Computed values

Ca2Ni3ZnSi4 (C222) by r2SCAN meta-GGA => average DOS within approximately ±0.4 eV of the Fermi level 0.422 states/eV per atom
Al3CuSi2Y3 (P31m, #157), cadmium on the aluminum site, 1 out of 9 by DFT (PBEsol) => average DOS within approximately ±0.4 eV of the Fermi level 0.425 states/eV per atom
B2Mo3 (P4/mbm, #127) by TASK => average DOS within approximately ±0.4 eV of the Fermi level 0.463 states/eV per atom
Mg7YZn5 (C2, #5) by DFT (PBEsol) => average DOS within approximately ±0.4 eV of the Fermi level 0.332 states/eV per atom
FeGa (R-3m), Cu substituting for Fe (site 1 of 3), 1 in 13 by r2SCAN meta-GGA => average DOS within approximately ±0.4 eV of the Fermi level 0.433 states/eV per atom, spin polarisation in the vicinity of the Fermi level -57.54 %, cell spin magnetic moment 27.77 μ_B, maximum site-projected spin moment 2.641 μ_B
trigonal barium silicide (P-3m1, #164), scandium on the barium site, Sc doping level: 16.7% by HISS => average DOS within approximately ±0.4 eV of the Fermi level 0.184 states/eV per atom
La7Pt4Ru (Cm, #8) by DFT (PBEsol) => average DOS within approximately ±0.4 eV of the Fermi level 0.741 states/eV per atom
MnCu3N (Pm-3m) by DFT (PBEsol) => average DOS within approximately ±0.4 eV of the Fermi level 0.648 states/eV per atom, spin polarisation in the vicinity of the Fermi level -50.19 %, maximum site-projected spin moment 3.687 μ_B, mixing enthalpy with respect to Pm-3m Cu4N and Pm-3m Mn4N 323.7 meV/atom